Relaxed structures from a DFT study of Ni substituting for Al at the coincidence interface of NiAl(110) with N-terminated wurtzite AlN(000-1)

They can include metastable forms and reference structures, such as a clean host or a free molecule. Learned potentials proposed many of the starting structures, and made any amorphous part.

A slab (Al97N44Ni55, net moment 6.8 μB), relaxed in r2SCAN with the first 38 atoms held:
196
Lattice="0 8.0993 0 -11.4542 0 0 0 0 35.66" pbc="T T F"
N -9.78 0.406 13.835
N -4.585 1.871 13.835
N -7.696 2.583 13.781
N -10.831 3.317 13.76
N -2.509 4.079 13.802
N -5.62 4.825 13.829
N -8.712 5.543 13.826
N -0.382 6.274 13.809
N -3.549 7.023 13.772
N -6.683 7.758 13.758
N -1.451 1.138 13.863
Al -2.155 5.847 14.304
Al -3.206 0.655 14.429
Al -6.334 1.389 14.372
Al -9.443 2.183 14.405
Al -10.458 5.036 14.375
Al -5.301 6.611 14.374
Al -1.115 2.923 14.454
Al -4.247 3.633 14.496
Al -7.349 4.309 14.469
Al -8.4 7.311 14.474
Al -0.059 8.02 14.504
Ni -9.267 3.592 16.743
Ni -6.362 7.704 16.664
Ni -3.523 7.71 16.779
Al -7.821 1.606 16.923
Al -4.938 1.633 16.898
Al -2.098 1.623 16.938
Ni -6.432 3.643 16.889
Ni -0.684 3.629 16.87
Ni -3.584 3.658 16.941
Ni -9.199 7.661 16.92
Al -10.706 1.596 16.952
Al -10.674 5.668 17.004
Al -7.819 5.661 16.959
Al -4.978 5.652 16.973
Al -2.094 5.662 17.019
Ni -0.631 7.693 16.954
N -6.326 1.444 6.545
N -4.243 3.665 6.54
N -10.492 5.133 6.516
N -0.078 8.073 6.5
N -3.202 0.723 6.625
N -9.449 2.194 6.63
N -1.124 2.918 6.631
N -7.367 4.393 6.619
N -2.156 5.873 6.64
N -5.283 6.605 6.553
N -8.406 7.347 6.626
Al -9.85 0.406 6.948
Al -1.402 1.105 6.947
Al -4.622 1.937 6.92
Al -5.571 4.859 6.919
Al -0.35 6.332 6.905
Al -6.605 7.797 6.928
Al -7.655 2.588 6.962
Al -10.819 3.434 6.966
Al -2.547 4.087 6.974
Al -8.801 5.558 6.953
Al -3.589 7.039 6.977
N -9.772 0.4 8.892
N -1.465 1.147 8.892
N -4.56 1.859 8.894
N -7.714 2.622 8.901
N -10.828 3.327 8.91
N -2.482 4.088 8.911
N -5.63 4.804 8.892
N -8.729 5.556 8.896
N -0.418 6.29 8.902
N -3.518 7.028 8.921
N -6.675 7.759 8.903
Al -3.197 0.696 9.441
Al -6.317 1.422 9.38
Al -9.447 2.153 9.433
Al -1.122 2.893 9.439
Al -4.247 3.627 9.395
Al -7.361 4.376 9.435
Al -10.489 5.109 9.389
Al -2.142 5.844 9.442
Al -5.292 6.57 9.38
Al -8.406 7.315 9.431
Al -0.08 8.052 9.394
N -6.322 1.446 11.326
N -9.449 2.172 11.346
N -4.25 3.654 11.337
N -10.48 5.123 11.338
N -5.29 6.594 11.326
N -8.425 7.333 11.349
N -0.082 8.081 11.344
N -3.198 0.718 11.366
N -1.13 2.911 11.353
N -7.366 4.388 11.355
N -2.156 5.861 11.37
Al -6.671 7.783 11.837
Al -9.792 0.419 11.903
Al -1.453 1.159 11.92
Al -4.585 1.901 11.886
Al -7.701 2.623 11.862
Al -10.831 3.36 11.854
Al -2.51 4.093 11.882
Al -5.62 4.839 11.889
Al -8.735 5.573 11.894
Al -0.396 6.315 11.871
Al -3.549 7.051 11.851
Ni -9.237 1.585 18.947
Ni -6.389 1.63 18.946
Al -10.668 3.628 18.892
Al -7.84 3.629 18.889
Al -4.982 3.641 18.93
Al -2.097 3.641 18.923
Al -10.668 7.684 18.94
Al -7.788 7.686 18.893
Al -4.977 7.698 18.855
Al -2.123 7.694 18.912
Ni -3.55 1.632 18.975
Ni -0.673 1.608 18.974
Ni -9.221 5.662 18.999
Ni -6.404 5.65 19.003
Ni -3.562 5.671 18.973
Ni -0.651 5.666 18.977
Ni -9.243 3.633 20.931
Ni -0.657 3.635 20.931
Ni -6.388 7.687 20.931
Ni -3.548 7.691 20.939
Al -10.678 1.611 20.955
Al -7.818 1.607 20.964
Al -4.971 1.612 20.964
Al -2.105 1.612 20.971
Ni -6.407 3.637 20.968
Ni -3.538 3.642 20.96
Al -10.679 5.658 20.984
Al -7.822 5.662 21.006
Al -4.968 5.666 20.988
Al -2.1 5.665 20.979
Ni -9.237 7.684 20.974
Ni -0.667 7.687 20.959
Ni -9.255 1.593 22.969
Ni -6.388 1.61 22.981
Ni -3.552 1.613 22.98
Ni -0.648 1.594 22.965
Al -10.681 3.636 22.978
Al -7.84 3.632 22.994
Al -4.98 3.634 22.988
Al -2.067 3.638 22.967
Ni -6.388 5.644 23.024
Ni -9.264 5.669 23.028
Ni -3.542 5.653 22.999
Ni -0.649 5.672 23.006
Al -10.678 7.682 22.992
Al -7.809 7.683 23.002
Al -4.972 7.682 22.993
Al -2.112 7.682 22.984
Al -2.1 1.602 24.935
Ni -3.49 3.628 24.913
Al -10.682 1.645 25.006
Al -7.822 1.603 24.985
Ni -9.252 3.638 25.011
Ni -6.473 3.649 25.033
Ni -0.636 3.643 25.029
Al -7.825 5.682 25.023
Al -2.1 5.685 24.989
Ni -9.26 7.688 25.039
Ni -3.589 7.695 25.026
Ni -0.628 7.688 25.009
Al -4.985 1.678 25.05
Al -10.677 5.63 25.08
Al -4.965 5.608 25.069
Ni -6.374 7.692 25.05
Ni -9.274 1.596 26.932
Ni -0.72 1.663 26.916
Ni -4.885 3.669 26.897
Al -2.163 3.683 26.932
Ni -3.484 1.614 26.957
Ni -6.437 1.709 27.023
Ni -9.187 5.746 27.037
Ni -6.434 5.667 27.046
Ni -3.522 5.749 27.024
Ni -0.704 5.702 27.015
Al -2.088 7.722 26.97
Al -7.954 3.589 27.117
Ni -10.607 3.686 27.107
Al -10.649 7.713 27.107
Al -5.038 7.739 27.119
Al -7.81 7.759 27.105
Al -10.778 1.857 28.818
Ni -0.854 3.716 28.849
Ni -6.19 3.785 28.788
Al -4.898 1.742 28.938
Ni -3.479 3.73 28.887
Al -10.689 5.538 28.948
Ni -3.46 7.766 28.898
Ni -0.74 7.767 28.898
Al -7.879 5.431 29.058
Al -4.901 5.74 29.056
Al -2.116 1.679 29.152
Al -2.099 5.755 29.182

A slab (Al97N44Ni55, net moment 6.8 μB), relaxed in r2SCAN with the first 38 atoms held:
196
Lattice="0 8.0993 0 -11.4542 0 0 0 0 35.66" pbc="T T F"
N -9.78 0.406 13.835
N -4.585 1.871 13.835
N -7.696 2.583 13.781
N -10.831 3.317 13.76
N -2.509 4.079 13.802
N -5.62 4.825 13.829
N -8.712 5.543 13.826
N -0.382 6.274 13.809
N -3.549 7.023 13.772
N -6.683 7.758 13.758
N -1.451 1.138 13.863
Al -2.155 5.847 14.304
Al -3.206 0.655 14.429
Al -6.334 1.389 14.372
Al -9.443 2.183 14.405
Al -10.458 5.036 14.375
Al -5.301 6.611 14.374
Al -1.115 2.923 14.454
Al -4.247 3.633 14.496
Al -7.349 4.309 14.469
Al -8.4 7.311 14.474
Al -0.059 8.02 14.504
Ni -9.267 3.592 16.743
Ni -6.362 7.704 16.664
Ni -3.523 7.71 16.779
Al -7.821 1.606 16.923
Al -4.938 1.633 16.898
Al -2.098 1.623 16.938
Ni -6.432 3.643 16.889
Ni -0.684 3.629 16.87
Ni -3.584 3.658 16.941
Ni -9.199 7.661 16.92
Al -10.706 1.596 16.952
Al -10.674 5.668 17.004
Al -7.819 5.661 16.959
Al -4.978 5.652 16.973
Al -2.094 5.662 17.019
Ni -0.631 7.693 16.954
N -6.326 1.444 6.546
N -4.243 3.665 6.541
N -10.492 5.133 6.516
N -0.078 8.073 6.5
N -3.202 0.723 6.625
N -9.449 2.193 6.63
N -1.124 2.918 6.63
N -7.367 4.394 6.618
N -2.156 5.873 6.64
N -5.283 6.605 6.553
N -8.406 7.347 6.626
Al -9.85 0.406 6.948
Al -1.402 1.105 6.947
Al -4.622 1.937 6.921
Al -5.571 4.858 6.919
Al -0.35 6.332 6.905
Al -6.605 7.797 6.928
Al -7.655 2.588 6.962
Al -10.818 3.433 6.965
Al -2.547 4.087 6.974
Al -8.801 5.559 6.952
Al -3.589 7.039 6.977
N -9.772 0.4 8.892
N -1.465 1.147 8.892
N -4.56 1.859 8.895
N -7.714 2.622 8.901
N -10.828 3.327 8.909
N -2.482 4.088 8.911
N -5.63 4.804 8.892
N -8.729 5.556 8.896
N -0.418 6.29 8.902
N -3.518 7.028 8.921
N -6.675 7.758 8.904
Al -3.197 0.696 9.441
Al -6.317 1.422 9.38
Al -9.447 2.153 9.433
Al -1.122 2.893 9.438
Al -4.247 3.627 9.395
Al -7.362 4.376 9.434
Al -10.489 5.109 9.389
Al -2.142 5.844 9.442
Al -5.292 6.57 9.381
Al -8.406 7.314 9.431
Al -0.08 8.052 9.394
N -6.322 1.446 11.326
N -9.449 2.172 11.346
N -4.25 3.654 11.337
N -10.48 5.123 11.338
N -5.29 6.594 11.326
N -8.425 7.332 11.349
N -0.082 8.081 11.344
N -3.198 0.718 11.366
N -1.13 2.911 11.352
N -7.366 4.388 11.355
N -2.156 5.861 11.37
Al -6.671 7.783 11.837
Al -9.792 0.419 11.903
Al -1.452 1.159 11.92
Al -4.584 1.901 11.886
Al -7.701 2.623 11.862
Al -10.831 3.359 11.854
Al -2.51 4.093 11.882
Al -5.62 4.838 11.889
Al -8.735 5.574 11.894
Al -0.396 6.315 11.871
Al -3.549 7.051 11.851
Ni -9.242 1.587 18.947
Al -10.672 3.629 18.894
Al -7.84 3.628 18.892
Al -4.979 3.641 18.934
Al -2.098 3.641 18.928
Al -10.668 7.684 18.938
Al -7.79 7.687 18.892
Al -4.977 7.698 18.85
Al -2.121 7.695 18.908
Ni -6.387 1.63 18.95
Ni -3.548 1.632 18.975
Ni -0.672 1.609 18.972
Ni -6.401 5.649 19.005
Ni -9.224 5.661 18.998
Ni -3.56 5.672 18.972
Ni -0.652 5.666 18.974
Ni -9.25 3.632 20.93
Ni -0.66 3.636 20.941
Ni -6.385 7.688 20.924
Ni -3.546 7.69 20.922
Ni -0.669 7.688 20.949
Al -10.684 1.612 20.962
Al -7.822 1.609 20.958
Al -4.965 1.614 20.968
Al -2.101 1.614 20.974
Ni -6.402 3.638 20.976
Ni -3.533 3.641 20.976
Al -10.684 5.658 20.986
Al -7.826 5.662 20.997
Al -4.961 5.664 20.99
Al -2.097 5.664 20.981
Ni -9.241 7.687 20.974
Ni -9.254 1.601 22.971
Ni -6.396 1.623 22.966
Ni -3.533 1.617 22.989
Ni -0.661 1.601 22.989
Al -10.682 3.635 22.984
Al -7.844 3.632 22.99
Al -4.967 3.636 22.998
Al -2.074 3.638 22.992
Ni -6.399 5.638 23.001
Ni -3.522 5.65 23.007
Ni -9.263 5.667 23.025
Ni -0.657 5.666 23.019
Al -10.678 7.684 22.981
Al -7.81 7.686 22.991
Al -4.975 7.684 22.976
Al -2.108 7.682 22.977
Al -7.817 1.607 24.991
Al -4.991 1.631 25.007
Al -2.107 1.554 24.989
Al -10.678 1.653 25.012
Ni -9.237 3.634 25.024
Ni -6.44 3.646 25.037
Ni -3.508 3.644 24.99
Ni -0.652 3.636 25.028
Al -7.823 5.671 25.02
Al -4.981 5.661 25.012
Al -2.094 5.734 25.039
Ni -9.249 7.686 25.027
Ni -6.407 7.693 25.039
Ni -3.612 7.694 24.991
Ni -0.582 7.689 24.97
Al -10.675 5.616 25.073
Ni -9.273 1.589 26.936
Ni -0.712 1.619 26.938
Ni -2.084 7.696 26.867
Ni -3.516 1.598 26.966
Ni -6.422 1.672 27.03
Al -4.92 3.659 26.972
Al -2.09 3.664 26.972
Ni -9.189 5.705 27.029
Ni -6.433 5.665 27.034
Ni -3.554 5.721 27.004
Ni -0.671 5.701 27.029
Ni -10.622 3.659 27.107
Al -10.665 7.697 27.061
Al -7.828 7.741 27.107
Al -5.023 7.716 27.079
Al -7.937 3.565 27.153
Al -10.782 1.796 28.838
Ni -3.436 7.733 28.809
Ni -0.762 7.743 28.812
Ni -6.183 3.736 28.892
Ni -3.492 3.686 28.92
Ni -0.819 3.692 28.887
Al -4.901 1.64 29.015
Al -7.879 5.441 29.048
Al -10.681 5.556 28.965
Al -2.114 1.65 29.102
Al -4.899 5.742 29.091
Al -2.1 5.724 29.112

A slab (Al97N44Ni55, net moment 6.8 μB), relaxed in r2SCAN with the first 38 atoms held:
196
Lattice="0 8.0993 0 -11.4542 0 0 0 0 35.66" pbc="T T F"
N -9.78 0.406 13.835
N -4.585 1.871 13.835
N -7.696 2.583 13.781
N -10.831 3.317 13.76
N -2.509 4.079 13.802
N -5.62 4.825 13.829
N -8.712 5.543 13.826
N -0.382 6.274 13.809
N -3.549 7.023 13.772
N -6.683 7.758 13.758
N -1.451 1.138 13.863
Al -2.155 5.847 14.304
Al -3.206 0.655 14.429
Al -6.334 1.389 14.372
Al -9.443 2.183 14.405
Al -10.458 5.036 14.375
Al -5.301 6.611 14.374
Al -1.115 2.923 14.454
Al -4.247 3.633 14.496
Al -7.349 4.309 14.469
Al -8.4 7.311 14.474
Al -0.059 8.02 14.504
Ni -9.267 3.592 16.743
Ni -6.362 7.704 16.664
Ni -3.523 7.71 16.779
Al -7.821 1.606 16.923
Al -4.938 1.633 16.898
Al -2.098 1.623 16.938
Ni -6.432 3.643 16.889
Ni -0.684 3.629 16.87
Ni -3.584 3.658 16.941
Ni -9.199 7.661 16.92
Al -10.706 1.596 16.952
Al -10.674 5.668 17.004
Al -7.819 5.661 16.959
Al -4.978 5.652 16.973
Al -2.094 5.662 17.019
Ni -0.631 7.693 16.954
N -6.326 1.444 6.546
N -4.243 3.665 6.541
N -10.491 5.133 6.515
N -0.078 8.073 6.5
N -3.202 0.723 6.624
N -9.449 2.194 6.63
N -1.124 2.918 6.631
N -7.366 4.394 6.619
N -2.156 5.873 6.64
N -5.283 6.606 6.552
N -8.406 7.347 6.626
Al -9.85 0.407 6.948
Al -1.402 1.105 6.947
Al -4.621 1.936 6.921
Al -5.57 4.859 6.919
Al -0.35 6.331 6.904
Al -6.606 7.796 6.928
Al -7.655 2.588 6.962
Al -10.818 3.434 6.965
Al -2.547 4.087 6.974
Al -8.801 5.559 6.953
Al -3.589 7.039 6.977
N -9.772 0.4 8.892
N -1.465 1.147 8.892
N -4.56 1.859 8.895
N -7.714 2.622 8.901
N -10.828 3.327 8.91
N -2.482 4.087 8.912
N -5.63 4.804 8.892
N -8.729 5.556 8.896
N -0.418 6.29 8.902
N -3.518 7.028 8.92
N -6.676 7.759 8.903
Al -3.197 0.696 9.441
Al -6.317 1.422 9.38
Al -9.447 2.153 9.433
Al -1.122 2.892 9.439
Al -4.247 3.627 9.395
Al -7.361 4.376 9.434
Al -10.489 5.109 9.389
Al -2.142 5.844 9.442
Al -5.292 6.57 9.38
Al -8.406 7.315 9.431
Al -0.08 8.052 9.394
N -6.322 1.446 11.326
N -9.449 2.172 11.346
N -4.25 3.654 11.337
N -10.48 5.123 11.338
N -5.29 6.594 11.326
N -8.425 7.333 11.349
N -0.082 8.081 11.344
N -3.198 0.718 11.366
N -1.13 2.911 11.353
N -7.366 4.388 11.355
N -2.156 5.861 11.37
Al -6.671 7.782 11.837
Al -9.792 0.419 11.903
Al -1.453 1.158 11.92
Al -4.584 1.901 11.886
Al -7.701 2.623 11.862
Al -10.831 3.36 11.855
Al -2.51 4.093 11.882
Al -5.62 4.839 11.889
Al -8.735 5.573 11.894
Al -0.396 6.315 11.871
Al -3.549 7.051 11.851
Ni -9.243 1.586 18.947
Ni -6.388 1.63 18.948
Al -10.668 3.629 18.89
Al -7.842 3.629 18.89
Al -4.981 3.641 18.928
Al -2.096 3.642 18.922
Al -10.67 7.684 18.943
Al -7.79 7.687 18.894
Al -4.975 7.698 18.856
Al -2.12 7.695 18.914
Ni -3.546 1.632 18.975
Ni -0.67 1.608 18.971
Ni -9.226 5.662 19
Ni -6.403 5.65 19.006
Ni -3.558 5.672 18.972
Ni -0.65 5.666 18.975
Ni -9.253 3.633 20.932
Ni -0.654 3.637 20.923
Ni -6.388 7.688 20.931
Ni -3.542 7.692 20.942
Al -10.682 1.612 20.966
Al -7.824 1.609 20.957
Al -4.966 1.612 20.962
Al -2.097 1.614 20.972
Ni -6.407 3.638 20.964
Ni -3.531 3.642 20.955
Al -10.684 5.661 20.993
Al -7.827 5.663 20.999
Al -4.962 5.668 20.986
Al -2.094 5.667 20.981
Ni -9.242 7.686 20.979
Ni -0.667 7.69 20.97
Ni -9.251 1.595 22.976
Ni -6.397 1.61 22.961
Ni -3.534 1.615 22.978
Ni -0.657 1.599 22.991
Al -10.679 3.637 22.982
Al -7.836 3.634 22.981
Al -4.984 3.638 22.963
Al -2.069 3.641 22.971
Ni -9.262 5.674 23.033
Ni -6.396 5.652 23.003
Ni -3.522 5.658 23.001
Ni -0.658 5.675 23.03
Al -10.682 7.685 23.003
Al -7.811 7.686 23.003
Al -4.967 7.686 22.989
Al -2.107 7.684 22.996
Ni -3.591 3.633 24.895
Al -10.673 1.645 25.017
Al -7.808 1.612 24.993
Al -4.986 1.615 25.003
Al -2.115 1.67 24.984
Ni -9.212 3.638 25
Ni -0.607 3.633 25.004
Ni -6.424 3.654 25.027
Al -7.816 5.677 25.024
Al -4.968 5.684 25.015
Ni -9.26 7.691 25.043
Ni -3.542 7.697 25.029
Ni -0.652 7.689 25.016
Al -10.671 5.628 25.087
Al -2.104 5.611 25.053
Ni -6.389 7.698 25.056
Ni -9.259 1.588 26.939
Ni -0.717 1.69 26.924
Al -4.866 3.676 26.942
Ni -2.181 3.695 26.853
Ni -3.517 1.608 26.972
Ni -6.405 1.689 27.028
Ni -9.17 5.744 27.036
Ni -6.42 5.682 27.035
Ni -0.677 5.687 27.032
Ni -3.557 5.758 27.034
Al -2.076 7.723 26.988
Al -7.933 3.578 27.132
Ni -10.581 3.678 27.064
Al -10.66 7.713 27.108
Al -5.021 7.735 27.13
Al -7.812 7.757 27.115
Ni -0.861 3.707 28.74
Al -10.777 1.885 28.825
Ni -6.174 3.743 28.849
Ni -3.472 3.71 28.871
Ni -3.457 7.75 28.922
Ni -0.732 7.762 28.906
Al -4.891 1.688 29.03
Al -7.872 5.43 29.046
Al -10.67 5.469 28.955
Al -2.108 1.676 29.092
Al -4.892 5.726 29.114
Al -2.087 5.737 29.132
